Calculations on neutral Cu in an interstitial position (Cu<sub>i</sub>) in trigonal C3 Ge1 Si3 Sn1 (#156) (cell size N<sub>atoms</sub> = 32) with PBE+D3(BJ) yield a density of states within about 0.4 eV of the Fermi level of 0.140 states/eV per atom. Calculations on the neutral O vacancy (VO) (site 2 of 4) in orthorhombic O9 Re1 W2 (#65) (cell size N<sub>atoms</sub> = 24) with rSCAN yield a density of states within about 0.4 eV of the Fermi level of 0.307 states/eV per atom.